Na2O3Zn2 (P43212) by r²SCAN -> distance to the next valence band 0.00 eV
AlBa2InTe5 (Cmc21) by r²SCAN+rVV10 -> distance to the next valence band 0.00 eV
AuFr3S2 (R-3c) by r²SCAN+rVV10 -> distance to the next valence band 0.00 eV
FrRb2SiF7 (P4/mbm) by r²SCAN -> distance to the next valence band 0.00 eV
Ba2Zr6BBr17 (I4/m) by r²SCAN+rVV10 -> distance to the next valence band 0.00 eV
AgO8S2Tl (C2/m) by r²SCAN -> distance to the next valence band 0.07 eV
CsPHS3 (Cm) by r²SCAN+rVV10 -> distance to the next valence band 0.43 eV
SrCaP2 (P-62m) by r²SCAN+rVV10 -> distance to the next valence band 0.00 eV